Simulation summary

At the rev-vdW-DF2 level, the Nb_Ru defect 2.3 Å below the Ru(10-11) surface shows a z(Nb) − z(top atoms of clean surface) of -2.23 Å, an off-site displacement of Nb of 0.05 Å, a shortest Nb–Ru distance of 2.55 Å, a Bader net atomic charge Q(Nb) of 1.23 e and a maximum host-atom displacement Δr_max of 0.08 Å.